DFT-r2SCAN predicts that Ti2Rh5Ge [Pbam] has an intensity reflection coefficient at 450 nm of 62 %, an intensity reflection coefficient at 550 nm of 58 %, an intensity reflection coefficient at 633 nm of 58 % and an intensity reflection coefficient at 650 nm of 57 %.

DFT-r2SCAN predicts that Ga8Pd4Y [I4/mmm] has an intensity reflection coefficient at 450 nm of 57 %, an intensity reflection coefficient at 550 nm of 60 %, an intensity reflection coefficient at 633 nm of 63 % and an intensity reflection coefficient at 650 nm of 62 %.

DFT-r2SCAN predicts that FeGe2Sc6 [P-62m] has an intensity reflection coefficient at 450 nm of 44 %, an intensity reflection coefficient at 550 nm of 46 %, an intensity reflection coefficient at 633 nm of 44 % and an intensity reflection coefficient at 650 nm of 45 %.

DFT-r2SCAN predicts that B2CPd2Sr [I4/mmm] has an intensity reflection coefficient at 450 nm of 44 %, an intensity reflection coefficient at 550 nm of 41 %, an intensity reflection coefficient at 633 nm of 40 % and an intensity reflection coefficient at 650 nm of 41 %.

DFT-r2SCAN predicts that Ba2NiZn4 [I4/mmm] has an intensity reflection coefficient at 450 nm of 48 %, an intensity reflection coefficient at 550 nm of 40 %, an intensity reflection coefficient at 633 nm of 42 % and an intensity reflection coefficient at 650 nm of 42 %.

DFT-r2SCAN gives Y2Nb3Si4 [P21/c] an intensity reflection coefficient at 450 nm of 46 %, an intensity reflection coefficient at 550 nm of 46 %, an intensity reflection coefficient at 633 nm of 48 % and an intensity reflection coefficient at 650 nm of 48 %.

DFT-r2SCAN predicts that CaLaPt2In4 [Amm2] has an intensity reflection coefficient at 450 nm of 56 %, an intensity reflection coefficient at 550 nm of 51 %, an intensity reflection coefficient at 633 nm of 52 % and an intensity reflection coefficient at 650 nm of 53 %.

DFT-r2SCAN predicts that Ag2Si2Sr [I4/mmm] has an intensity reflection coefficient at 450 nm of 40 %, an intensity reflection coefficient at 550 nm of 38 %, an intensity reflection coefficient at 633 nm of 34 % and an intensity reflection coefficient at 650 nm of 36 %.